Simulation summary

Task: estimate the DFT-LDA result for Hg3Zn2Te5 (I-4m2) (remark: without LO-TO splitting).
Answer: highest Γ-point phonon frequency 188 cm⁻¹

Task: estimate the SevenNet-0 (machine-learned potential) result for RhCaSi (P4/nmm) (remark: without LO-TO splitting).
Answer: highest Γ-point phonon frequency 318 cm⁻¹

Q: What does r2SCAN meta-GGA give for AlHg2AgSe4 (I-42m) (remark: without LO-TO splitting)?
A: The highest Γ-point phonon frequency is 342 cm⁻¹.

Task: estimate the MACE-MPA-0 (machine-learned potential) result for Na2KH3 (Immm) (remark: without LO-TO splitting).
Answer: highest Γ-point phonon frequency 931 cm⁻¹

Q: What does r2SCAN meta-GGA give for Mo6V4TiZr (C2/m) (remark: without LO-TO splitting)?
A: The highest Γ-point phonon frequency is 288 cm⁻¹.

Task: estimate the r2SCAN meta-GGA result for FeInSrF6 (P3m1) (fixed BaInFeF6 cell) (remark: without LO-TO splitting).
Answer: highest Γ-point phonon frequency 501 cm⁻¹

Task: estimate the DFT (PBEsol) result for Sn2LiCl5 (P1) (remark: without LO-TO splitting).
Answer: highest Γ-point phonon frequency 272 cm⁻¹

Task: estimate the PET-OMat-S (machine-learned potential) result for CuCsS (Cmcm) (remark: without LO-TO splitting).
Answer: highest Γ-point phonon frequency 411 cm⁻¹

Q: What does PET-MAD-S 1.6 (machine-learned potential) give for Zn2Hg2Se3Te (Cm) (remark: without LO-TO splitting)?
A: The highest Γ-point phonon frequency is 210 cm⁻¹.

Task: estimate the rVV10 result for Ge3Te4 (R-3m) (remark: without LO-TO splitting).
Answer: highest Γ-point phonon frequency 181 cm⁻¹

Q: What does DFT (PBEsol) give for VTa2B4 (Immm) (remark: without LO-TO splitting)?
A: The highest Γ-point phonon frequency is 935 cm⁻¹.

Q: What does PET-OMat-S (machine-learned potential) give for MgSc2Pd3 (P4/mmm) (+2.4% uniaxial strain along [110]) (remark: without LO-TO splitting)?
A: The highest Γ-point phonon frequency is 272 cm⁻¹.

Task: estimate the PET-OMat-S (machine-learned potential) result for cadmium germanium diphosphide chalcopyrite (+0.5% isotropic strain within the (001) plane) (remark: without LO-TO splitting).
Answer: highest Γ-point phonon frequency 363 cm⁻¹

Task: estimate the HSE06 hybrid DFT result for PbIn4S3 (I4/mmm) (remark: without LO-TO splitting).
Answer: highest Γ-point phonon frequency 208 cm⁻¹

Task: estimate the HSE06 hybrid DFT result for B2NP (P-4m2) (remark: without LO-TO splitting).
Answer: highest Γ-point phonon frequency 953 cm⁻¹

Q: What does HSE06 hybrid DFT give for CoTiSi (P4/nmm) (remark: without LO-TO splitting)?
A: The highest Γ-point phonon frequency is 439 cm⁻¹.